First-principles data

crystal  space group  case  method  remark  lowest optical phonon frequency at Γ (imaginary shown as negative) [1/cm]
CoRu2NiSi4  Pm  -  MACE-MPA-0 (machine-learned potential)  -  117.2
BaNa2NCl  P4/mmm, no. 123  -  GGA-PBEsol  -  26.70
Ga2O3  R3m, no. 160  -  GGA-PBEsol  -  124.5
TiFe2PbO6  R3, no. 146  -  SevenNet-l3i5 (machine-learned potential)  -  79.20
rhombohedral TiBaO3  R3m, no. 160  +2.4% biaxial strain in the (0001) plane, other dimensions held  rigid-ion Morse (force field)  doubtful  172.8
Ag2CuSn  P3m1  -  MACE-MPA-0 (machine-learned potential)  -  15.12
Zn2SeTe  P3m1  +4.5% shear strain between [1-100] and [0001]  GGA-PBEsol  -  41.01
Ge5Si3  P3m1, no. 156  +2.4% uniaxial strain along [1-100]  PET-MAD-S 1.6 (machine-learned potential)  -  53.74
ZnCd2S2Se  P3m1, no. 156  -  DFT-LDA  -  31.95
BiSbTe3  -  sheet, +3.2% biaxial strain in its plane  DFT-LDA  -  43.40
MoCo2  P63/mmc  -  PET-OMat-S (machine-learned potential)  -  46.42
TaIr6GeSi  P-6, no. 174  -  MACE-MPA-0 (machine-learned potential)  -  26.84
Ga2InSb3  P3m1  -  PET-MAD-S 1.6 (machine-learned potential)  -  36.77
W2Hf2C3  R-3m, no. 166  -  PET-OMat-S (machine-learned potential)  -  41.07
marcasite-type OsAs2  -  -  GGA-PBE  -  127.7
MoW2  P-3m1, no. 164  -0.75% biaxial strain in the (0001) plane  EAM (force field)  -  145.1
LiZnN  F-43m  -0.8% biaxial strain in the (110) plane  CHGNet 0.3.0 (machine-learned potential)  -  252.9
Co4LuP2  P4_2/mnm, no. 136  -  SevenNet-l3i5 (machine-learned potential)  -  88.95
YScN2  C2/m  -  SevenNet-0 (machine-learned potential)  -  143.3
Hf2GeO6  P-3m1, no. 164  -  GGA-PBEsol  -  55.07
Hf2ZrBa3O9  P4/mmm, no. 123  -  DFT-LDA  -  68.68
Rh2LiAs  Fm-3m, no. 225  at 3 GPa  optB88-vdW  -  163.8
ScGaY2N4  P-42m  -  PET-OMat-S (machine-learned potential)  -  132.0
Hf2CaSnO6  Amm2, no. 38  -  r²SCAN  -  -102.9
TlSc3N  Pm-3m, no. 221  -  GGA-PBE  -  123.4
CuPt-ordered In2PAs  R3m, no. 160  +0.5% uniaxial strain along [0001]  DFT-LDA  -  47.17
AlNi2W  Fm-3m, no. 225  -  GGA-PBEsol  -  153.4
CuAgCl2  P3m1, no. 156  at 2 GPa  GGA-PBE  -  13.85
SiGe  Pmma, no. 51  -3% biaxial strain in the (010) plane, other dimensions held  GGA-PBE  -  90.50
Zn2AuMn3  P-3m1, no. 164  -  SevenNet-l3i5 (machine-learned potential)  -  48.57
CdGeTi2O6  R3, no. 146  -  r²SCAN  -  113.4
gray As  R-3m  -  PET-OMAD-S (machine-learned potential)  -  144.5